compound & case & theory & remark & Al 2p core-level shift relative to the perfect crystal [eV] & initial-state Al 2p binding-energy shift with respect to the pristine crystal [eV] & final-state relaxation contribution to the Al 2p BE shift from the perfect-lattice value [eV] \\
\hline
corundum (Al$_2$O$_3$) & $\mathrm{C_{O}}$-$\mathrm{C_{O}}$, charge -2, atom: Al with 3 O at 1.83 to 1.92 Å and 2 C at 1.86 to 1.93 Å, 1.9 Å from the defect & r²SCAN ΔSCF & such values missed their lab check, which had only other elements & -2.88 & -2.51 & -0.37 \\